First-principles data

formula  theory  remark  result
InGaP₂(110) contacted by La₂Ni₃  r2SCAN with HSE06 band edges  this method failed its lab check  electron barrier 0.75 eV; hole barrier 0.99 eV
tetragonal TiH₂(112)/cubic Gd₃Ga₅O₁₂(110) junction  r2SCAN+rVV10  this method failed a lab check: work of separation  work of separation 2.27 J/m²